r²SCAN predicts that Bi impurity in scandium trialuminide (space group Pm3̄m, #221) (Δμi ≤ 0 and vacancy E_f ≥ 0 as the only bounds on the rich limits, no limits from other compounds) (remark: this method missed its lab check) has an equilibrium activation energy of diffusion by Al vacancies, from its most stable site (Al-rich) of 2.20 eV and an equilibrium activation energy of diffusion by Al vacancies, from its most stable site (Sc-rich) of 1.54 eV.